At the r²SCAN+rVV10 level, vacancy-ordered double perovskite Cs2HfBr6 shows a volume per atom of 34.6 Å³ per atom.